Calculated properties

compound & space group & system & method & remark & result & lab value \\
\hline
orthorhombic Co$_{3}$Ga & Cmcm, no. 63 & - & DFT-LDA & - & density of states within about 0.2 eV of the Fermi level 1.098 states/eV per atom; spin polarisation near the Fermi level -64.63 %; largest spin moment on one atom 1.598 μB & - \\
monoclinic Ca$_{2}$NbN$_{3}$ & C2/c, no. 15 & -3% isotropic strain within the (010) plane & DFT (r2SCAN) & - & lattice constant a 5.735 Å; lattice constant b 10.87 Å; lattice constant c 11.67 Å; density 3.937 g/cm³; mean distance to the nearest neighbour 2.061 Å; shortest distance from Nb to its first shell of neighbours 1.865 Å & - \\
Al2ZrO5 & Cmcm & - & DFT (PBEsol) & without LO-TO splitting & highest zone-center phonon frequency 837 cm-1 & - \\
SbTeCl & - & two-dimensional crystal & hybrid DFT (HSE06) & - & calculated band gap 2.13 eV & - \\
Mg2Hg2BeZn3S8 & Pm & - & DFT (PBEsol) & - & formation energy -0.78 eV/atom & - \\
Sr2TiPtO6 & I4/m & - & DFT (PBEsol) & - & lowest optical phonon at the zone centre (negative if imaginary) -41.03 cm⁻¹ & - \\
triclinic KAgHgS$_{2}$ & P1, no. 1 & - & DFT (PBEsol) & - & mean electron effective mass 0.21 m_e & - \\
orthorhombic FePd$_{3}$Ni$_{2}$ & Cmmm, no. 65 & - & DFT (PBEsol) & - & volume 12.8 Å³/atom & - \\
tetragonal ThFe$_{2}$Si$_{2}$ & I4/mmm, no. 139 & uniaxially strained by -3.6% along [100], zero transverse strain & DFT-LDA & - & calculated band gap 0.00 eV & - \\
InSnS & R-3m & - & optPBE-vdW & - & formation energy -0.32 eV/atom & - \\
epsilon-Bi2O3 & Pccn & - & DFT (r2SCAN) & - & calculated smallest direct gap 2.677 eV & Bi2O3 (β, tetragonal, P-421c): band gap 2.58 eV \\
trigonal Fe$_{2}$Ga$_{3}$ & P$\bar{3}$m1, no. 164 & - & DFT-LDA & without LO-TO splitting & highest zone-center phonon frequency 309 cm-1 & - \\
trigonal Mg$_{3}$Au$_{2}$Hg$_{2}$Sb$_{4}$ & P$\bar{3}$m1, no. 164 & - & MVS & doubtful: the average over energy may be far from the value at the Fermi level itself, and can even change the other way & density of states within about 0.4 eV of the Fermi level 0.231 states/eV per atom & - \\
SbBPAs & R3m & - & PET-OMAD-S (machine-learned potential) & - & lowest optical phonon at the zone centre (negative if imaginary) 52.06 cm⁻¹ & - \\
trigonal Sr$_{2}$NiF$_{6}$ & P$\bar{3}$m1, no. 164 & - & MN15 & - & net magnetic moment 0.22 μB/atom & - \\
rhombohedral Lu$_{8}$O$_{8}$H$_{7}$F & R3m, no. 160 & under an applied pressure of 20 GPa & DD-r²SCANH & - & calculated band gap 5.15 eV & - \\